{"formula": "TiSi", "sg": "Pnma", "case": "Ca migration by the vacancy mechanism, on Si's site, paired with a vacancy of Si, axes b < c < a, rich limits set by the pure elements or spontaneous vacancies, ignoring other compounds", "xc": "optB86b-vdW on r2SCAN geometries", "remark": "the same calculation in r2SCAN missed its lab check; diffusion in real samples may be far faster", "E_a for diffusion, equilibrium c_v, Ti-rich [eV]": 2.38, "E_a for diffusion, equilibrium c_v, Si-rich [eV]": 3.93}
{"formula": "Ru2Al3", "sg": "I4/mmm", "case": "Y migration by the vacancy mechanism, on Al's site, paired with a vacancy of Al, rich limits set by the pure elements or spontaneous vacancies, ignoring other compounds", "xc": "optB86b-vdW on r2SCAN geometries", "remark": "the same calculation in r2SCAN missed its lab check; an upper bound; diffusion in real samples may be far faster", "E_a for diffusion, equilibrium c_v, Ru-rich [eV]": 3.14, "E_a for diffusion, equilibrium c_v, Al-rich [eV]": 4.25}
{"formula": "Ag", "sg": "Fm-3m", "case": "La diffusion via vacancies, substitutional on the Ag site, paired with V_Ag", "xc": "optB86b-vdW on r2SCAN geometries", "remark": "the same calculation in r2SCAN missed its lab check on differences between solutes", "diffusion activation energy at the equilibrium vacancy concentration [eV]": 1.18, "Q at fixed vacancy concentration [eV]": 0.23}
{"formula": "Ti5Si3", "sg": "P63/mcm", "case": "Cr diffusion via vacancies, substitutional on the Ti site, paired with a Ti vacancy, chemical potentials limited by the elemental phases or spontaneous vacancy formation, competing compounds neglected", "xc": "optB86b-vdW on r2SCAN geometries", "remark": "the same calculation in r2SCAN missed its lab check; diffusion in real samples may be far faster", "E_a for diffusion, equilibrium c_v, Ti-rich [eV]": 5.81, "E_a for diffusion, equilibrium c_v, Si-rich [eV]": 4.57}
{"formula": "NbC", "sg": "Fm-3m", "case": "Cr migration by the vacancy mechanism, on Nb's site, paired with a vacancy of Nb, rich limits set by the pure elements or spontaneous vacancies, ignoring other compounds", "xc": "DFT (r2SCAN)", "remark": "this method missed its lab check; diffusion in real samples may be far faster", "E_a for diffusion, equilibrium c_v, Nb-rich [eV]": 7.69, "E_a for diffusion, equilibrium c_v, C-rich [eV]": 7.62}
{"formula": "ZrSi2", "sg": "Cmcm", "case": "migration of the Si vacancy, self-diffusion, c < a < b setting, each rich limit at the elemental reference or where the vacancy formation energy reaches zero, other phases ignored", "xc": "PBEsol on r2SCAN geometries", "remark": "the same calculation in r2SCAN missed its lab check; diffusion in real samples may be far faster", "E_a for diffusion, equilibrium c_v, Zr-rich [eV]": 1.22, "E_a for diffusion, equilibrium c_v, Si-rich [eV]": 2.36}
{"formula": "Ti2N", "sg": "P42/mnm", "case": "Bi diffusion via vacancies, substitutional on the Ti site, paired with a Ti vacancy, chemical potentials limited by the elemental phases or spontaneous vacancy formation, competing compounds neglected", "xc": "RPBE on r2SCAN geometries", "remark": "the same calculation in r2SCAN missed its lab check; diffusion in real samples may be far faster", "E_a for diffusion, equilibrium c_v, Ti-rich [eV]": 3.78, "E_a for diffusion, equilibrium c_v, N-rich [eV]": 2.01}
{"formula": "OsAl", "sg": "Pm-3m", "case": "Sn diffusion via vacancies, substitutional on the Os site, paired with an Os vacancy, chemical potentials limited by the elemental phases or spontaneous vacancy formation, competing compounds neglected", "xc": "DFT (r2SCAN)", "remark": "this method missed its lab check; an upper bound; diffusion in real samples may be far faster", "E_a for diffusion, equilibrium c_v, Os-rich [eV]": 4.32, "E_a for diffusion, equilibrium c_v, Al-rich [eV]": 3.43}
{"formula": "WC", "sg": "P-6m2", "case": "Ir diffusion via vacancies, substitutional on the W site, paired with a W vacancy, chemical potentials limited by the elemental phases or spontaneous vacancy formation, competing compounds neglected", "xc": "PBEsol on r2SCAN geometries", "remark": "the same calculation in r2SCAN missed its lab check; diffusion in real samples may be far faster", "E_a for diffusion, equilibrium c_v, W-rich [eV]": 10.48, "E_a for diffusion, equilibrium c_v, C-rich [eV]": 9.98}
{"formula": "TiSi2", "sg": "Cmcm", "case": "Pd diffusion via vacancies, Si-site substitution plus Si vacancy, a < c < b cell convention, element-rich limits at the elemental phases or spontaneous vacancy onset, ignoring other compounds", "xc": "RPBE on r2SCAN geometries", "remark": "the same calculation in r2SCAN missed its lab check; diffusion in real samples may be far faster", "E_a for diffusion, equilibrium c_v, Ti-rich [eV]": 1.26, "E_a for diffusion, equilibrium c_v, Si-rich [eV]": 1.95}
{"formula": "Ni3Si", "sg": "Pm-3m", "case": "Ca migration by the vacancy mechanism, on Ni's site, paired with a vacancy of Ni, rich limits set by the pure elements or spontaneous vacancies, ignoring other compounds", "xc": "optB86b-vdW on r2SCAN geometries", "remark": "the same calculation in r2SCAN missed its lab check; diffusion in real samples may be far faster", "E_a for diffusion, equilibrium c_v, Ni-rich [eV]": 2.14, "E_a for diffusion, equilibrium c_v, Si-rich [eV]": 1.54}
{"formula": "TaC", "sg": "Fm-3m", "case": "Ir diffusion via vacancies, substitutional on the Ta site, paired with a Ta vacancy, chemical potentials limited by the elemental phases or spontaneous vacancy formation, competing compounds neglected", "xc": "optB86b-vdW on r2SCAN geometries", "remark": "the same calculation in r2SCAN missed its lab check; diffusion in real samples may be far faster", "E_a for diffusion, equilibrium c_v, Ta-rich [eV]": 7.45, "E_a for diffusion, equilibrium c_v, C-rich [eV]": 6.85}
{"formula": "NbN", "sg": "P-6m2", "case": "Zn migration by the vacancy mechanism, on Nb's site, paired with a vacancy of Nb, rich limits set by the pure elements or spontaneous vacancies, ignoring other compounds", "xc": "DFT (r2SCAN)", "remark": "this method missed its lab check; diffusion in real samples may be far faster", "E_a for diffusion, equilibrium c_v, Nb-rich [eV]": 5.45, "E_a for diffusion, equilibrium c_v, N-rich [eV]": 2.79}
{"formula": "NiSi", "sg": "Pnma", "case": "Ca diffusion via vacancies, Si sublattice, paired with V_Si, lattice parameters b < a < c, rich limits at the elemental references or the onset of spontaneous vacancy formation, other compounds not considered", "xc": "optB86b-vdW on r2SCAN geometries", "remark": "the same calculation in r2SCAN missed its lab check; an upper bound; diffusion in real samples may be far faster", "E_a for diffusion, equilibrium c_v, Ni-rich [eV]": 1.57, "E_a for diffusion, equilibrium c_v, Si-rich [eV]": 2.55}
{"formula": "Ir", "sg": "Fm-3m", "case": "Sc diffusion via vacancies, substitutional on the Ir site, paired with V_Ir", "xc": "PBEsol on r2SCAN geometries", "remark": "the same calculation in r2SCAN missed its lab check on differences between solutes", "diffusion activation energy at the equilibrium vacancy concentration [eV]": 4.55, "Q at fixed vacancy concentration [eV]": 2.72}
{"formula": "Ni2Al3", "sg": "P-3m1", "case": "Ru diffusion via vacancies, substitutional on the Ni site, paired with a Ni vacancy, chemical potentials limited by the elemental phases or spontaneous vacancy formation, competing compounds neglected", "xc": "PBEsol on r2SCAN geometries", "remark": "the same calculation in r2SCAN missed its lab check; the whole cell distorts, so it may depend on the cell's size; diffusion in real samples may be far faster", "E_a for diffusion, equilibrium c_v, Ni-rich [eV]": 4.57, "E_a for diffusion, equilibrium c_v, Al-rich [eV]": 3.01}
{"formula": "MoP", "sg": "P-6m2", "case": "Cd diffusion via vacancies, substitutional on the P site, paired with a P vacancy, chemical potentials limited by the elemental phases or spontaneous vacancy formation, competing compounds neglected", "xc": "optB86b-vdW on r2SCAN geometries", "remark": "the same calculation in r2SCAN missed its lab check; diffusion in real samples may be far faster", "E_a for diffusion, equilibrium c_v, Mo-rich [eV]": 3.52, "E_a for diffusion, equilibrium c_v, P-rich [eV]": 4.89}
{"formula": "HfC", "sg": "Fm-3m", "case": "Ca migration by the vacancy mechanism, on Hf's site, paired with a vacancy of Hf, rich limits set by the pure elements or spontaneous vacancies, ignoring other compounds", "xc": "RPBE on r2SCAN geometries", "remark": "the same calculation in r2SCAN missed its lab check; an upper bound; a lower path may be missing; diffusion in real samples may be far faster", "E_a for diffusion, equilibrium c_v, Hf-rich [eV]": 10.78, "E_a for diffusion, equilibrium c_v, C-rich [eV]": 9.66}
{"formula": "IrO2", "sg": "P42/mnm", "case": "Pt migration by the vacancy mechanism, on Ir's site, paired with a vacancy of Ir, rich limits set by the pure elements or spontaneous vacancies, ignoring other compounds", "xc": "DFT (r2SCAN)", "remark": "this method missed its lab check; a structure wasn't relaxed in its final electronic state; diffusion in real samples may be far faster", "E_a for diffusion, equilibrium c_v, Ir-rich [eV]": 8.70, "E_a for diffusion, equilibrium c_v, O-rich [eV]": 5.84}
{"formula": "Ti3SiC2", "sg": "P63/mmc", "case": "Ge diffusion via vacancies, substitutional on the Si site, paired with V_Si", "xc": "DFT (r2SCAN)", "remark": "this method missed its lab check; diffusion in real samples may be far faster", "E_a for diffusion, equilibrium c_v, vs. bulk Si [eV]": 2.70}
{"formula": "Ti2CN", "sg": "I41/amd", "case": "Ni diffusion via vacancies, ordered alloy, substitutional on the Ti site, paired with a Ti vacancy", "xc": "DFT (r2SCAN)", "remark": "this method missed its lab check; diffusion in real samples may be far faster", "E_a for diffusion, equilibrium c_v, vs. bulk Ti [eV]": 9.13}
{"formula": "PtAl2", "sg": "Fm-3m", "case": "Ti migration by the vacancy mechanism, on Al's site, paired with a vacancy of Al, rich limits set by the pure elements or spontaneous vacancies, ignoring other compounds", "xc": "PBEsol on r2SCAN geometries", "remark": "the same calculation in r2SCAN missed its lab check; diffusion in real samples may be far faster", "E_a for diffusion, equilibrium c_v, Pt-rich [eV]": 2.20, "E_a for diffusion, equilibrium c_v, Al-rich [eV]": 3.49}
{"formula": "TiC", "sg": "Fm-3m", "case": "Ca migration by the vacancy mechanism, on Ti's site, paired with a vacancy of Ti, rich limits set by the pure elements or spontaneous vacancies, ignoring other compounds", "xc": "PBEsol on r2SCAN geometries", "remark": "the same calculation in r2SCAN missed its lab check; an upper bound; a lower path may be missing; diffusion in real samples may be far faster", "E_a for diffusion, equilibrium c_v, Ti-rich [eV]": 7.42, "E_a for diffusion, equilibrium c_v, C-rich [eV]": 6.75}
{"formula": "ZrB2", "sg": "P6/mmm", "case": "Pd migration by the vacancy mechanism, on Zr's site, paired with a vacancy of Zr, rich limits set by the pure elements or spontaneous vacancies, ignoring other compounds", "xc": "DFT (r2SCAN)", "remark": "this method missed its lab check; may not be converged with the cell's size; diffusion in real samples may be far faster", "E_a for diffusion, equilibrium c_v, Zr-rich [eV]": 9.41, "E_a for diffusion, equilibrium c_v, B-rich [eV]": 6.21}